CsVCl6 (cesium vanadium chloride) (R-3m)
functional: HISS
elastic stiffness c33: 17.30 GPa
elastic stiffness c44: 0.37 GPa
Poisson's ratio νH in the Hill approximation: 0.377